First-principles data

The reaction O-MoCl4* + H2O → O-MoCl3(OH)* + HCl (co-reactant's ligand exchange; following O-H* + MoCl5 → O-MoCl4* + HCl; the grafted Mo is bonded to one O of the surface) on hydroxylated α-Al2O3(0001), with 15.3 bridging OH per nm² (1.37 nm² cell) was studied in RPBE//r2SCAN+rVV10 (remark: not checked against measurements), where its adsorption energy before reaction (negative if bound) equals -0.29 eV, its energy of the separated products relative to the separated reactants equals 0.28 eV, its reaction energy from separated reactants to adsorbed products, before desorption equals 0.06 eV and its desorption energy of the gaseous product equals 0.23 eV. the Σ21 (111) twist grain boundary in fcc Au was studied in r2SCAN, where its distance from the centre of the largest interstitial void to the nearest atomic nucleus equals 2.13 Å. Within transition-state theory on optB88-vdW//r2SCAN+rVV10, Mo(CO)6 adsorbed on a full inhibitor layer of methanesulfonic acid (bound by MeSO3H → CH3SO3* + ½ H2; 6.1 per nm²) on clean W(110) (1.48 nm² surface unit cell, gas-phase pressure of 10 Pa) (remark: not checked against measurements; with estimated vibrations) is found to have a base-10 logarithm of the equilibrium fractional coverage of the intact adsorbate at 250 °C, without reactions of -8.8. Within r2SCAN ΔSCF, a Ga atom (neighbours O at 1.82, 1.90, 1.99, 2.00 and 2.01 Å; nearest metal Ga at 2.89 Å; 2.43 Å from the defect) at interstitial H (charge +1; as a hydroxyl; nearest metals Ga at 2.4 Å, Ga at 2.5 Å, Ga at 2.6 Å, Ga at 2.6 Å and Ga at 2.7 Å) in a-Ga2O3 (remark: not checked against measurements; a learned potential made the glass; without the cell's charged background, about 0.2 eV higher per unit of positive charge) is found to have a ΔEB(Ga 2p) with respect to the pristine-film Ga average of 0.40 eV. additional H adatom on Rh(111) already carrying 10.2 H atoms/nm² (periodic surface cell of 1.57 square nanometres) was studied in rev-vdW-DF2 (remark: this method missed its lab check on clean surfaces; the clean surface's cell may differ in width), where its adsorption energy difference from the bare surface (positive if weaker) equals 0.04 eV. Within r2SCAN ΔSCF on HSE06 geometries, an O atom (bonded to 3 Al at 1.76 to 1.93 Å; 5.7 Å into the amorphous Al2O3 from the interface) in a stack of Al2O3 on InP(001) with In termination (remark: atoms' shifts narrowly missed their lab check; one small model of the interface) is found to have an O 1s XPS peak shift towards higher binding energy from the average position inside the amorphous Al2O3 of -0.59 eV. An O atom (bonded to 2 In and 1 Zn; to 3 In and 1 Zn without the defect; 2.72 Å from the defect) at an O vacancy (charge 0; the missing O was bonded to 1 In and 2 Zn; nearest metals In at 1.2 Å, Zn at 2.3 Å, Zn at 2.4 Å, In at 3.0 Å and Zn at 3.1 Å) in amorphous In-Ga-Zn oxide (In:Ga:Zn = 2:1:3) was studied in HSE06 on r2SCAN geometries (remark: such values missed their lab check; a learned potential made the glass; includes a lasting rearrangement of the glass), where its ¹⁷O quadrupole coupling C_Q (eQV_zz/h) equals 6.37 MHz. the Se–Br pair (neutral atoms, isolated) (spin treatment: unrestricted, state: lowest found) was studied in scalar-relativistic r2SCAN, where its expectation value of S² at a separation of 0.7 Å equals 0.77, its expectation value of S² at a separation of 0.8 Å equals 0.76, its expectation value of S² at a separation of 0.9 Å equals 0.76, its expectation value of S² at a separation of 1 Å equals 0.76, its expectation value of S² at a separation of 1.1 Å equals 0.76 and its expectation value of S² at a separation of 1.2 Å equals 0.76.